DFT results

| Crystal | Space group | System | Method | Remark | Result | experimental value |
|---|---|---|---|---|---|---|
| tetragonal silica (SiO2) | I-42d | - | DD-r2SCANH | - | minimum direct energy gap less the fundamental gap with the dielectric-dependent hybrid DD-r²SCANH 0.00 eV | - |
| tetragonal Hf2Sb | I4/mmm | - | DFT (r2SCAN) | - | mean atomic volume 21.9 Å³ per atom | - |
| orthorhombic Ir2Ta(013) surface | Pnma | - | DFT (LDA) | - | work function Φ 5.33 eV | - |
| enargite-type copper thiophosphate | - | - | r2SCAN+rVV10 | - | bulk modulus K 92 GPa | - |
| half-Heusler GeIrTa | - | - | BEEF-vdW | - | D_calc 13.50 g/cm³; E_compound − E_competing phases -91 meV per atom | - |
| monoclinic LaO6SbSrZn | Pc | - | DFT (r2SCAN) | - | mean atomic volume 12.8 Å³ per atom | - |
| orthorhombic AlCs4In3P8Si2 | P21212 | - | r2SCAN+rVV10, Reuss's bound at 300 K | - | bulk modulus in the Reuss approximation at T = 300 K from the r2SCAN meta-GGA 30.2 GPa | - |
| monoclinic IrNiP6 | C2/m | - | DFT (r2SCAN) | - | magnetic moment 0.04 Bohr magnetons per atom | - |
| orthorhombic palladium(III) oxide (Pd2O3) | Cmmm | - | DFT (r2SCAN) | - | D_calc 7.62 g/cm³; cohesive energy per atom 3.85 eV atom⁻¹; electronic DOS g(E_F) 0.296 per eV per atom | - |
| tetragonal nickel(II) telluride (NiTe) | P4/nmm | - | DFT-PBEsol | - | D_calc 7.88 g/cm³; E_compound − E_competing phases 44 meV per atom; electronic DOS g(E_F) 0.80 per eV per atom | NiTe (NiAs type, P63/mmc): density 8.08 g/cm³ (powder, pycnometry) |
| Hf2Si3Se | Cmcm | - | r2SCAN+rVV10 | - | bulk modulus K 129 GPa | - |
| Sr2La4Al6O16(O2) | Pm | (110) surface | DFT (r2SCAN) | may be polar | specific surface energy 1.46 J m⁻² | - |